Na3GeTe3(010) (#14), outermost layer Na, subsurface Te by r2SCAN+rVV10 -> direction-averaged surface stress (tensile positive) 0.1 N/m
TiNb4(111) (#69), outermost layer half a plane of Ti, subsurface Nb by r2SCAN -> direction-averaged surface stress (tensile positive) 1.6 N/m
CaV4O8 (Cm), (010) surface, ending in CaV4O8 over CaV4O8 by r2SCAN -> direction-averaged surface stress (tensile positive) -0.3 N/m
Mg2Rh(001) (#139), outermost layer Mg, subsurface Rh by r2SCAN -> direction-averaged surface stress (tensile positive) 1.3 N/m
P2S7(010) (#14), outermost layer S, subsurface S, S, S and S by r2SCAN+rVV10 -> direction-averaged surface stress (tensile positive) 0.0 N/m
CuGaTeSe(010) (#9), outermost layer GaTeSe, subsurface Cu by r2SCAN+rVV10 -> direction-averaged surface stress (tensile positive) 0.6 N/m
Zr6CoAl2 (P-62m), (10-10) surface, ending in Zr over Al by r2SCAN -> direction-averaged surface stress (tensile positive) 1.5 N/m
beta-AuSe (C2/m), (100) surface, ending in Se over 2 Au by r2SCAN+rVV10 -> direction-averaged surface stress (tensile positive) 0.5 N/m
LaSbS (P4/nmm), (100) surface, ending in LaSbS over LaSbS by r2SCAN+rVV10 -> direction-averaged surface stress (tensile positive) -0.1 N/m
Sc2Ti2N3(31-1) (#12), outermost layer Ti, subsurface Sc2N3 by r2SCAN -> direction-averaged surface stress (tensile positive) 2.4 N/m
full-Heusler Cu2MnIn(111), outermost layer half a plane of Mn, subsurface Cu by r2SCAN -> direction-averaged surface stress (tensile positive) 0.2 N/m
Ca3C3Cl2(010) (#63), outermost layer half a plane of Cl, subsurface Cl by r2SCAN -> direction-averaged surface stress (tensile positive) 0.2 N/m